{"formula": "am-HfO2 with a surface OH concentration of 6.7 per nm²", "case": "I atom (bonded to Si; accepting an H bond from O; one of 3 alike) of intact adsorbed SiI4, adsorbed at an areal density of 0.84/nm²", "xc": "r2SCAN ΔSCF on r2SCAN+rVV10 geometries", "remark": "not checked against measurements; one small patch, and a learned potential made the glass; at best metastable, as a reacted form is lower", "I 3d5/2 core-level shift (CLS) from the line of I bound to Si in gas-phase SiI4 [eV]": -3.23, "I 3d5/2 binding-energy shift excluding final-state relaxation, relative to I bound to Si in gaseous SiI4 [eV]": -2.07, "final-state contribution to the I 3d5/2 core-level shift relative to I bonded to Si in gas-phase SiI4 [eV]": -1.16}
{"formula": "Ru(0001) with a quarter monolayer of atomic oxygen adsorbed at hcp hollows in a (2×2) arrangement", "case": "I atom (bonded to H, and to Ru of the surface) of intact adsorbed HI, adsorbed at an areal density of 0.99/nm²", "xc": "PBEsol ΔSCF on r2SCAN+rVV10 geometries", "remark": "not checked against measurements; at best metastable, as a reacted form is lower", "BE(I 3d5/2) + Φ(adsorbate-free surface) − BE(I 3d5/2, I bonded to H in HI gas) [eV]": -1.57}
{"formula": "pristine iridium (111) substrate", "case": "I atom (bonded to Ti, and to 2 Ir of the surface; one of 2 alike) of intact adsorbed TiI4, adsorbed at an areal density of 0.98/nm²", "xc": "RPBE ΔSCF on r2SCAN+rVV10 geometries", "remark": "not checked against measurements; partly dissociated, with a bond stretched by over 18%; at best metastable, as a reacted form is lower", "core-level I 3d5/2 binding-energy shift (relative to I bonded to Ti in gaseous titanium tetraiodide, after adding the adsorbate-free surface's work function) [eV]": -0.99}
{"formula": "bare Cu(111)", "case": "I atom (bonded to H, and to Cu of the surface) of intact adsorbed HI, coverage 1.14 per nm²", "xc": "PBEsol ΔSCF on r2SCAN+rVV10 geometries", "remark": "not checked against measurements; at best metastable, as a reacted form is lower", "BE(I 3d5/2) + Φ(adsorbate-free surface) − BE(I 3d5/2, I bonded to H in HI gas) [eV]": -1.92}